Calculated properties

Compound  Symmetry  System  Functional  Result
ScSb₂Se₂S₂Br  C2/m, #12  -1% uniaxial strain along [010]  SevenNet-0+D3(BJ) (machine-learned potential)  frequency of the lowest Γ-point optical mode (negative values denote imaginary frequencies) 39.43 cm^-1
Rb2HfBr4I2  C2/m  -  r²SCAN  frequency of the lowest Γ-point optical mode (negative values denote imaginary frequencies) 16.42 cm^-1; mean high-frequency relative permittivity 3.311; directionally averaged long-wavelength refractive index 1.820
Zn₃Se₂Te  Imm2, #44  -1.5% biaxial strain in the (001) plane  GGA-PBEsol  frequency of the lowest Γ-point optical mode (negative values denote imaginary frequencies) 55.56 cm^-1
Ti₃S₃Se₂Te  P3m1, #156  -  rVV10  frequency of the lowest Γ-point optical mode (negative values denote imaginary frequencies) 22.03 cm^-1